DFT results

PET-MAD-S 1.6 (machine-learned potential) gives In5GaP4Sb2 in P3m1 (remark: without LO-TO splitting) a highest zone-center phonon of 348 cm⁻¹. r2SCAN+D3(BJ)-ATM predicts that Li2Ga2S3Se in C2 has a static dielectric constant of 7.5.